Computed values

low-density a-InGaZnO4 (ρ = 5.24 g/cm³), O atom (bonded to 1 In and 2 Ga; 2.97 Å from the defect) at an O vacancy (charge 0; the missing O was bonded to 1 Ga and 2 Zn; nearest metals Ga at 1.6 Å, Zn at 1.7 Å, Zn at 2.1 Å, Zn at 2.9 Å and Ga at 3.0 Å) by HSE06 on r2SCAN geometries (remark: such values missed their lab check; a learned potential made the glass; includes a lasting rearrangement of the glass) => quadrupole coupling C_Q of ¹⁷O 6.07 MHz